{"formula": "OH-terminated α-cristobalite SiO₂(101), 4.9 single SiOH/nm²", "case": "reaction O-Fe(C5H5)* + H2O → O-Fe(OH)* + CpH (co-reactant's ligand exchange; following O-H* + FeCp2 → O-Fe(C5H5)* + CpH; the grafted Fe is bonded to one O and one OH of the surface), in-plane supercell area 1.63 nm²", "xc": "rev-vdW-DF2//r2SCAN+rVV10", "remark": "r2SCAN+rVV10 missed its lab check on barriers", "forward barrier from an intermediate state [eV]": 0.73, "saddle-point energy relative to the separated reactants [eV]": -0.13, "reverse activation energy from an intermediate [eV]": 0.98, "overall barrier height, largest energy difference between any state and a later, higher one, counting desorption [eV]": 1.59}
{"formula": "F at the Σ11 [11̄0] symmetric tilt grain boundary with (113) boundary plane in fcc Al", "case": "replacing Al, 7.56 solute atoms per nm²", "xc": "LAK + Landauer transport", "remark": "the same calculation in r2SCAN missed its lab check on pure metals' clean boundaries; the solute changed the boundary's structure; may not be converged", "excess specific resistance relative to the clean boundary [fΩ m²]": 0.596, "specific resistance [fΩ m²]": 0.957, "mean probability of electron backscattering at the interface [%]": 57.4, "Landauer conductance divided by cross-sectional area [×10¹⁵ S/m²]": 0.6000}
{"formula": "the aqueous cleavage of the Ga-N bond of Ga(NH2)2(NH3)-NHGa(NH2)2(NH3) (a cluster model of GaN) by F⁻", "case": "3 further explicit waters, etchant at 1 mol/L, a path on which the metal first binds the new group", "xc": "ωB97M-V/SMD//B3LYP-D4", "remark": "this method missed its lab check; the metal has fewer neighbors than in many solids, so may react far more easily than its film; the metal may hold too few waters; ωB97M-V's barriers on metals are below measured ones; forms with a further bridge, which can be much lower, were left out", "Δ‡G at 25 °C (greatest increase from the reactants or any preceding local minimum) [kJ mol⁻¹]": 51.3, "log10 of the reaction rate per bond in 1/s from the Eyring equation at 25 °C with 1 M etchant": 3.8}
{"formula": "NH₃-assisted hydrolysis of the Si–Si bond in the silicon cluster model SiHF₂-SiH₃ in aqueous solution", "case": "3 extra explicit H2O, [etchant] = 1 M, associative pathway", "xc": "ωB97M-V/SMD//B3LYP-D4", "remark": "this method missed its lab check", "electronic energy of the product complex relative to the isolated reactants [kJ mol⁻¹]": -205.4}